At the r2SCAN+rVV10 level, KTlGa2I4 in P2/m shows an avg. Bader charge (K) of 0.82 e, an avg. Bader charge (Tl) of 0.57 e, an avg. Bader charge (Ga) of 0.57 e and an avg. Bader charge (I) of -0.63 e.
At the r²SCAN level, NbWRhIr in #119 shows an avg. Bader charge (Nb) of 1.27 e, an avg. Bader charge (W) of 0.63 e, an avg. Bader charge (Rh) of -0.72 e and an avg. Bader charge (Ir) of -1.18 e.